formula  symmetry  case  functional  remark  defect formation enthalpy ΔH_f [eV]
Cd2Zn3S5  Cm  point defect V_Cd^× (site 1 of 2), 30-atom host supercell, chemical potentials taken from the elemental phases  SOGGA11  doubtful: it includes the strain energy of another functional's geometry  3.46